r²SCAN ΔSCF on r²SCAN+rVV10 geometries gives a Hf atom (in C6H17HfN3; bonded to 3 N, and to 2 N of the surface) of reacted Hf(NMe2)4 (split into C6H17HfN3 (on N and Si), H (on N) and C2H6N (on Si)) on clean (101̄0) surface of β-Si₃N₄ (adsorbed at a surface density of 0.76 × 10¹⁴ per cm²) (remark: not checked against measurements; other products may be lower; less sure for a transition metal in a compound) a ΔE_IS(Hf 4f7/2) relative to Hf bonded to 4 N in gaseous Hf(NMe2)4 of 2.97 eV.